Formula  Space group  Theory  Remark  Result
monoclinic HgZn4S3Te2  No. 8  r2SCAN  -  mh* (harmonic average over directions) 0.266 m_0
HfSi2C3  Imm2  LDA  -  mh* (harmonic average over directions) 0.934 m_0
cubic BNbO4  No. 216  vdW-DF2  doubtful  mh* (harmonic average over directions) 2.069 m_0
monoclinic Au4Mg2SiGeS6Se2  No. 8  r2SCAN  -  mh* (harmonic average over directions) 0.505 m_0; formation energy referenced to the Cm phases of Au2MgSiS3Se and Au2MgGeS3Se 0.595 meV per atom